{"formula": "the gas-phase reaction MoF6 + Si(CH3)(OSiH3)3 → Mo(CH3)F5 + SiF(OSiH3)3", "case": "second reactant: a molecular model of a methyl; surface modeled: a low-k organosilicate", "xc": "ωB97M-V//ωB97X-D3(BJ)", "remark": "not checked against measurements", "ΔH of reaction at 298 K [kJ/mol]": -25.3, "reaction free energy ΔG at 100 °C and 1 bar [kJ/mol]": -32.3, "reaction free energy ΔG at 200 °C and 1 bar [kJ/mol]": -33.9, "reaction free energy ΔG at 300 °C and 1 bar [kJ/mol]": -35.4, "reaction free energy ΔG at 400 °C and 1 bar [kJ/mol]": -36.9}
{"formula": "gas-phase reaction TeH(OSiMe3) → Te + SiMe3(OH)", "xc": "PBE0-D3(BJ)", "remark": "not checked against measurements; spin-orbit coupling is treated only roughly", "enthalpy change of the reaction at 298 K [kJ/mol]": 46.9, "molar reaction entropy Δ_rS_m at 298 K and 1 bar [J/(mol K)]": 118}
{"formula": "the gas-phase reaction Ta(NtBu)(NMe2)3 + NH3 → Ta(NtBu)(NH2)(NMe2)2 + HNMe2", "xc": "ωB97M-V//PBE0-D3(BJ)", "remark": "not checked against measurements", "enthalpy change of the reaction at 298 K [kJ/mol]": 11.8, "G(products) − G(reactants) at 298 K and 1 bar [kJ/mol]": 0.0, "G(products) − G(reactants) at 500 K and 1 bar [kJ/mol]": -9, "G(products) − G(reactants) at 700 K and 1 bar [kJ/mol]": -18}
{"formula": "gas-phase abstraction Cu(iPr-amd) + Cl → Cu(CH3CH(CH2)NC(CH3)NCH(CH3)CH3) + HCl", "case": "iPr-amd: N,N'-diisopropylacetamidinate", "xc": "ωB97M-V//ωB97X-D3(BJ)", "remark": "this method missed its lab check on transition metals' reaction enthalpies", "ΔH of reaction at 298 K [kJ/mol]": -33.4, "reaction free energy ΔG at 100 °C and 1 bar [kJ/mol]": -37.6, "reaction free energy ΔG at 200 °C and 1 bar [kJ/mol]": -39.0, "reaction free energy ΔG at 300 °C and 1 bar [kJ/mol]": -40.5, "reaction free energy ΔG at 400 °C and 1 bar [kJ/mol]": -42.0}
{"formula": "homogeneous gas-phase protolytic reaction between MoCl5 and HI producing MoCl4I and HCl", "xc": "PW6B95-D3(BJ)//ωB97X-D3(BJ)", "remark": "the same calculation in ωB97M-V missed its lab check on transition metals' reaction enthalpies", "ΔH of reaction at 298 K [kJ/mol]": -16.2}
{"formula": "gas-phase reaction SiH3Me → SiH2 + CH4", "xc": "CCSD(T)//PBE0-D3(BJ)", "enthalpy change of the reaction at 298 K [kJ/mol]": 218.9}
{"formula": "gas-phase reaction IrCp(CO)2 → IrCp(CO) + CO", "xc": "r2SCAN-D4//PBE0-D3(BJ)", "remark": "not checked against measurements; a ground state's spin is unsure", "molar reaction enthalpy at 298 K [kJ/mol]": 299.6}
{"formula": "the gas-phase reaction Al(CH3)2Cp → Al(cyclo[CCHCHCHCH])(CH3) + CH4", "xc": "r2SCAN-D4//PBE0-D3(BJ)", "remark": "not checked against measurements", "molar reaction enthalpy at 298 K [kJ/mol]": 203.7}
{"formula": "gas-phase reaction NbI3 → NbI2 + I", "xc": "RPBE//PBE0-D3(BJ)", "remark": "not checked against measurements", "molar reaction enthalpy at 298 K [kJ/mol]": 271.6}
{"formula": "gas-phase reaction Co(iPr-dad)2 → Co(CH3CH(CH3)NCHCHNCHCH3)(iPr-dad) + CH3", "case": "iPr-dad: 1,4-diisopropyl-1,4-diazabutadiene", "xc": "optB88-vdW//PBE0-D3(BJ)", "remark": "not checked against measurements", "molar reaction enthalpy at 298 K [kJ/mol]": 216.7}
{"formula": "gas-phase reaction Al(C2H5)2(EtCp) → Al(cyclo[C(CH2CH2)CHCHCHCH])(C2H5) + C2H6", "xc": "ωB97M-V//PBE0-D3(BJ)", "remark": "not checked against measurements", "molar reaction enthalpy at 298 K [kJ/mol]": 55.3}
{"formula": "gas-phase reaction NCCHO → HCO + CN", "xc": "ωB97M-V//PBE0-D3(BJ)", "remark": "not checked against measurements; unsure, as CCSD(T) disagrees", "molar reaction enthalpy at 298 K [kJ/mol]": 456.0}
{"formula": "gas-phase reaction Al(N(CH3)2)F2 → Al(CH3N)F2 + CH3", "xc": "ωB97M-V//PBE0-D3(BJ)", "remark": "not checked against measurements", "molar reaction enthalpy at 298 K [kJ/mol]": 373.5}
{"formula": "gas-phase reaction Al(dmap)Cl2 → Al(dmap)Cl + Cl", "case": "dmap: 1-dimethylamino-2-propoxide", "xc": "optB88-vdW//PBE0-D3(BJ)", "remark": "not checked against measurements", "molar reaction enthalpy at 298 K [kJ/mol]": 502.4}
{"formula": "the gas-phase reaction Pt(MeCp)Me3 + HF → Pt(MeCp)Me2F + CH4", "xc": "ωB97M(2)//PBE0-D3(BJ)", "remark": "not checked against measurements", "enthalpy change of the reaction at 298 K [kJ/mol]": 8.3}
{"formula": "gas-phase silylation Pt(CH3)2(cod) + SiH4 → Pt(SiH3)(CH3)(cod) + CH4", "case": "cod: 1,5-cyclooctadiene", "xc": "ωB97M-V//ωB97X-D3(BJ)", "remark": "not checked against measurements", "ΔH of reaction at 298 K [kJ/mol]": -96.6, "reaction free energy ΔG at 100 °C and 1 bar [kJ/mol]": -99.8, "reaction free energy ΔG at 200 °C and 1 bar [kJ/mol]": -100.3, "reaction free energy ΔG at 300 °C and 1 bar [kJ/mol]": -100.7, "reaction free energy ΔG at 400 °C and 1 bar [kJ/mol]": -101.0}
{"formula": "gas-phase reaction AsH2Cl → AsH + HCl", "xc": "PBE0-D3(BJ)", "remark": "not checked against measurements", "enthalpy change of the reaction at 298 K [kJ/mol]": 171.3, "molar reaction entropy Δ_rS_m at 298 K and 1 bar [J/(mol K)]": 126}
{"formula": "gas-phase reaction CH3CN → CH2CN + H", "xc": "r2SCAN+rVV10//PBE0-D3(BJ)", "molar reaction enthalpy at 298 K [kJ/mol]": 374.8}
{"formula": "gas-phase reaction MoO2Br2 + Si(NH2)(OSiH3)3 → MoO(NHSi(OSiH3)3)(OH)Br2", "case": "second reactant: a molecular model of an amino group on oxide; surface modeled: silicon oxynitride", "xc": "r2SCAN-D4//ωB97X-D3(BJ)", "remark": "not checked against measurements; the new group bends back onto the metal, which a surface may not allow", "ΔH of reaction at 298 K [kJ/mol]": -0.1}
{"formula": "gas-phase reaction GeH3I → GeH2 + HI", "xc": "ωB97M(2)//PBE0-D3(BJ)", "remark": "not checked against measurements", "enthalpy change of the reaction at 298 K [kJ/mol]": 228.8}
{"formula": "the gas-phase insertion GaF3 + SiF2 → Ga(SiF3)F2", "xc": "ωB97M-V//ωB97X-D3(BJ)", "ΔH of reaction at 298 K [kJ/mol]": -221.1, "reaction free energy ΔG at 100 °C and 1 bar [kJ/mol]": -161.7, "reaction free energy ΔG at 200 °C and 1 bar [kJ/mol]": -145.1, "reaction free energy ΔG at 300 °C and 1 bar [kJ/mol]": -128.6, "reaction free energy ΔG at 400 °C and 1 bar [kJ/mol]": -112.1}
{"formula": "gas-phase reaction POF3 → PF2O + F", "xc": "CCSD(T)//PBE0-D3(BJ)", "remark": "not checked against measurements", "molar reaction enthalpy at 298 K [kJ/mol]": 594.2}
{"formula": "gas-phase reaction Al(iPr)3 + NH3 → Al(iPr)2(NH2) + C3H8", "xc": "ωB97M(2)//PBE0-D3(BJ)", "remark": "not checked against measurements", "enthalpy change of the reaction at 298 K [kJ/mol]": -120.4}
{"formula": "gas-phase reaction Zr(NEtMe)4 + NH3 → Zr(NH2)(NEtMe)3 + HNEtMe", "xc": "PBE0-D3(BJ)", "remark": "not checked against measurements", "enthalpy change of the reaction at 298 K [kJ/mol]": 3.7, "molar reaction entropy Δ_rS_m at 298 K and 1 bar [J/(mol K)]": 37}